Calculated properties

When copper incorporated on the gallium sublattice (Cu_{Ga}) in wurtzite gallium nitride (charge +1, spin 3/2, about C3v symmetry, nucleus: N with 1 Cu at 1.96 Å and 3 Ga at 1.97 to 1.98 Å, 1.96 Å from the atom with the most spin, mean of 3 alike) is calculated with HSE06, the net p-electron spin within the atom's projector augmented-wave sphere is 0.307 electrons.
We ran transition-state theory on HSE06-D3(BJ)//r2SCAN+rVV10 on the reaction SiH2Cl2(g) → SiH2Cl* + Cl* (dissociative adsorption; the two halves go to the two atoms of one dimer) at whichever two nearby dimer atoms give the lowest path (bare Si and bare Si) on clean silicon-terminated germanium (001) surface, 2×1 (2.56 nm² simulation cell) (remark: r2SCAN+rVV10 missed its lab check on barriers) and found that its log10(rate/s⁻¹) per free site from the gas at 1 Torr, 400 °C is 4.3 and its log10(rate/s⁻¹) per free site from the gas at 1 Torr, 500 °C is 3.9.
When a neutral Sr atom interacting with a neutral Sb atom in vacuum (lowest-energy electronic state found) is calculated with scalar-relativistic r2SCAN, the ε_HOMO(R = 0.7 Å) is -4.16 eV, the ε_HOMO(R = 0.8 Å) is -3.73 eV, the ε_HOMO(R = 0.9 Å) is -3.60 eV, the ε_HOMO(R = 1 Å) is -3.45 eV, the ε_HOMO(R = 1.1 Å) is -3.16 eV and the ε_HOMO(R = 1.2 Å) is -2.77 eV.
We ran r2SCAN-D4//ωB97X-D3(BJ) on the gas-phase ion-pair formation e⁻ + BMe2(NHtBu) → BMe(NHtBu)⁺ + CH3⁻ + e⁻ (remark: not checked against measurements) and found that its 0 K thermochemical threshold energy is 9.71 eV.
We ran LAK + Landauer transport on the Al/O/Al sandwich with fcc (111) leads and an O coverage of 8 atoms/nm² (aligned leads with parallel close-packed rows, layers given bottom to top) (remark: the same calculation in r2SCAN missed its lab check on sharp joins of pure metals; an idealized interface) and found that its resistance-area product is 0.883 fΩ m², its ⟨R⟩, average electron reflection probability is 54.8 % and its Landauer conductance per unit cross-sectional area is 0.6206 ×10¹⁵ S/m².
We ran r2SCAN on the sulfur-germanium pair (S_{O}–Ge_{Si}) in alpha-quartz silica (P3_221, No. 154) (in the q = 0 charge state) (remark: such values missed their lab check) and found that its defect-induced change in the 1s binding energy of one oxygen atom 3.2 Å from the center of the defect (initial-state model, relative to the perfect crystal) is 0.15 eV, its defect-induced change in the 2p binding energy of one silicon atom 3.4 Å from the center of the defect (initial-state model, relative to the perfect crystal) is -0.08 eV, its average change in oxygen 1s binding energy from its perfect-crystal value for 2 atoms 3.5 Å from the defect center (initial-state approximation) is 0.12 eV, its defect-induced change in the 1s binding energy of one oxygen atom 3.6 Å from the center of the defect (initial-state model, relative to the perfect crystal) is -0.03 eV, its defect-induced change in the 1s binding energy of one oxygen atom 3.7 Å from the center of the defect (initial-state model, relative to the perfect crystal) is 0.04 eV and its defect-induced change in the 2p binding energy of one silicon atom 3.7 Å from the center of the defect (initial-state model, relative to the perfect crystal) is -0.02 eV.
We ran r2SCAN on an In atom (bonded to 5 O at 2.06 to 2.19 Å) in InGaZnO4 (amorphous, low density, 4.75 g/cm³) (pristine structure from quench run 4) (remark: such values missed their lab check, which had only other elements; a learned potential made the glass) and found that its C_Q(¹¹⁵In) is 279 MHz and its EFG tensor asymmetry is 0.68.
We ran HSE06-D3(BJ)//r2SCAN+rVV10 on the reaction Mo(cht)(CO)3 → Mo(cht)(CO)2* + CO (Mo(cht)(CO)3 = tricarbonyl(cycloheptatriene)molybdenum) at a full inhibitor layer of (dimethylamino)trimethylsilane (bound by SiMe3(NMe2) + H* → SiC3H9* + C2H7N; 2.7 per nm²), less one molecule per cell, on amorphous Al2O3 with 7.2 OH per nm² (1.11 nm² cell) (remark: not checked against measurements; one patch of a glass that a learned potential made; the slab has a lower form) and found that its ΔE, separated reactants → adsorbed products is -0.15 eV and its ΔE_rxn (separated reactants → separated products) is 0.17 eV.
When a lone Ru adatom on the Pd-alloyed Cu(100) surface, with Pd in 25% of top-layer sites is calculated with r2SCAN+rVV10 (remark: the added element's arrangement is assumed), the nearest-neighbor Cu distance at the lowest-energy site is 2.43 Å, the height h at the preferred adsorption site, above the top atom of the clean surface is 1.59 Å, the Bader charge q in the most favorable site is 0.09 e and the magnitude of the Hirshfeld atomic spin population N↑ − N↓ of the adatom at the minimum-energy site is 2.50 μB.
We ran r2SCAN on HSE06 geometries on a monovacancy (V_{Ge}) in diamond-cubic germanium (at the measured lattice, charge -1, spin 1/2, about Cs symmetry, nucleus: Ge with 4 Ge at 2.45 to 2.49 Å, 2.49 Å from the atom with the most spin, mean of 2 alike) (remark: probably depends on the cell's size; sensitive to the k-mesh) and found that its site spin magnetisation (Voronoi-cell integration) is 0.037 electrons.
When plasma-free ALD of Rh on Rh(111) with (C5H4Et)Rh(CO)2 pulsed first, CH3CH2I second and H2 third (doses: 10 Pa for 2 s then 100 Pa for 10 s then 100 Pa for 10 s, with 5 s purges) is calculated with a mean-field microkinetic model on optB88-vdW//rev-vdW-DF2 (worse than guessing on published processes) (remark: this model missed its lab check; the model has no sink for the precursor's carbon, so any that stays limits growth; self-limited growth, with solid C favoured), the net growth per cycle of rhodium at a deposition temperature of 200 °C is 1.6 atoms/nm² and the net growth per cycle of rhodium at a deposition temperature of 300 °C is 11 atoms/nm².
We ran harmonic transition-state theory on optB88-vdW//rev-vdW-DF2 on the elementary step AlH(CH3)2* + TaBr5* → AlH(CH3)2Br* + TaBr4* on Al-terminated Al3Ta(110) (remark: the same calculation in rev-vdW-DF2 missed its lab check on barriers; further bonds break past the saddle) and found that its log10 k_fwd (s⁻¹ per site, unit coverages) at 200 °C is 10.2, its log10 k_fwd (s⁻¹ per site, unit coverages) at 300 °C is 10.6, its log10 k_fwd (s⁻¹ per site, unit coverages) at 400 °C is 10.9 and its log10 k_b (s⁻¹ per site, unit coverages) at 300 °C is 0.4.